First-principles data

formula & symmetry & system & theory & remark & result \\
\hline
monoclinic Cd$_{11}$GaC$_{12}$N$_{24}$ & C2/m & - & B3LYP & - & enthalpy of formation 0.1 eV per atom \\
monoclinic Ir$_{2}$CaSr$_{3}$O$_{9}$ & P2$_{1}$/c & - & r2SCAN & - & compression modulus 146 GPa \\
monoclinic Sn$_{2}$InBi$_{3}$Se$_{8}$ & C2/m & - & HSE06 & - & calculated minimum vertical gap between the valence and conduction bands 0.75 eV; calculated electronic band gap E$_{g}$ with SOC included 0.09 eV \\
monoclinic HgAg$_{2}$GeSe$_{2}$S$_{2}$ & C2 & gap: HSE06, wavelength: 589, thickness: 500 & an independent-particle absorption spectrum with spin-orbit coupling (r2SCAN, with HSE06's shift) & - & calculated absorption onset relative to the band gap with spin–orbit coupling 0.10 eV; real part of the complex refractive index at 589 nm including spin-orbit effects 3.11; birefringence at 589 nm with SOC 0.086 \\
rhombohedral Zr$_{2}$AsTe$_{2}$ & R$\bar{3}$m & - & LDA & - & calculated bandgap energy 0.0 eV \\
orthorhombic CoMgGe$_{2}$(112) surface & Cmcm & NSP calculation & r2SCAN & - & γ$_{surf}$ 1.1 J m-2 \\
hexagonal Dy$_2$InTe & P6$_3$/mmc, hexagonal & - & r2SCAN & - & enthalpy of formation -1.0 eV per atom \\
Hf4AuC2N & R-3m & (0001) surface & PBEsol & - & γ$_{surf}$ 1.8 J m-2 \\
tr6-calcium digermanide(10$\bar{1}$4) surface & - & - & r2SCAN+rVV10 & - & γ$_{surf}$ 0.9 J m-2 \\
Mn3Pt5 & Cmmm & neutral Mn vacancy, Mn-rich & r2SCAN & - & formation energy E$_{f}$ 2.7 eV \\
triclinic ZnMgB$_{2}$O$_{5}$ & P$\bar{1}$ & - & HSE06 & - & V/N 10 Å³/atom \\
tetragonal HgPd$_{5}$P(100) surface & P4/mmm & - & r2SCAN & - & γ$_{surf}$ 1.4 J m-2 \\
orthorhombic Y$_{2}$GeAs & Cmcm & - & r2SCAN & - & ρ$_{calc}$ 5.66 g/cm³; formation energy ΔE$_{cp}$ relative to the most competing phases 19 meV per atom; E$_{coh}$ per atom 5.13 eV per atom; N(E$_{F}$) 0.32 per eV per atom \\
cubic Ga$_{4}$As$_{3}$N & P$\bar{4}$3m & - & r2SCAN & - & calculated bandgap energy 0.0 eV \\
orthorhombic Sc$_{2}$YO$_{4}$ & Cmcm & - & r2SCAN & - & V/N 12 Å³/atom \\
cubic Pr$_3$InO & Pm-3m, cubic & (100) slab & r2SCAN & on the Pr2O side of (100), next to In and Pr & r2SCAN N$_{2}$* dissociation barrier 1.19 eV \\
monoclinic chromium diphosphide (CrP$_{2}$) & C2/m & H in an interstitial position (H$_{\mathrm{i}}$) & r2SCAN & - & binding energy E$_{b}$ of one inserted H atom -1.20 eV; excess volume of the cell with one added H atom over the pristine cell 3.2 Å³; net spin moment change of the simulation cell after inserting one hydrogen atom 0.00 μB \\
HfMn6Ga2Sn4 & P6/mmm & - & r2SCAN & - & shear modulus of elasticity 58 GPa; elastic modulus 141 GPa \\
trigonal Y$_{2}$SrSe$_{3}$ & P$\bar{3}$m1 & - & r2SCAN & - & shear modulus of elasticity 33 GPa; elastic modulus 84 GPa \\
tetragonal Zn$_{7}$Hg$_{24}$AgSe$_{32}$ & I$\bar{4}$2m & - & r2SCAN+rVV10 & - & V/N 27 Å³/atom \\
Cu8AlSi2 & P-3m1 & (01-13) surface & r2SCAN & - & WF 4.8 eV \\
monoclinic ZrTe$_{2}$S(102) surface & P2$_{1}$/m & - & rev-vdW-DF2 & perhaps lowered by a distortion & γ$_{surf}$ 0.3 J m-2 \\
InSb2Te4 & R-3m & compare: mixture & RPBE against the same mixture relaxed again & - & energy above the competing-phase mixture (RPBE) 51 meV per atom \\
Hf5Si4 & P41212 & (112) surface & r2SCAN & - & γ$_{surf}$ 2.2 J m-2 \\
tetragonal Sn$_{8}$Cd$_{3}$Be$_{4}$MoP$_{16}$ & I$\bar{4}$ & - & r2SCAN & - & net magnetic moment μ 0.1 μ_B/atom \\
tetragonal SnPd$_{6}$Sb & P4/mmm & - & PBEsol & - & calculated bandgap energy 0.0 eV \\
tetragonal SnBe$_{2}$GeP$_{4}$(114) surface & I$\bar{4}$ & - & r2SCAN+rVV10 & may be polar & γ$_{surf}$ 1.3 J m-2 \\
monoclinic Ta$_{8}$TiBa$_{7}$O$_{16}$N$_{8}$ & Pm & - & r2SCAN & - & net magnetic moment μ 0.0 μ_B/atom \\
monoclinic Zn$_{2}$CdS$_{3}$ & Cc & - & HSE06 & - & calculated minimum vertical gap between the valence and conduction bands 2.78 eV; calculated electronic band gap E$_{g}$ with SOC included 2.75 eV; ρ$_{calc}$ 4.34 g/cm³; formation energy ΔE$_{cp}$ relative to the most competing phases 10 meV per atom \\
monoclinic CuBaSiTe$_{3}$ & Pc & neutral vacancy on the Te sublattice (V$_{\mathrm{Te}}$) & r2SCAN+rVV10 & - & change in total supercell magnetisation on introducing a vacancy 0.00 μB \\
orthorhombic BeCdSe$_{2}$(010) surface & Pna2$_{1}$ & - & r2SCAN+rVV10 & - & ionization potential 6.1 eV \\
orthorhombic Al$_{4}$FeTh(001) surface & Pmma & - & r2SCAN & - & γ$_{surf}$ 1.4 J m-2 \\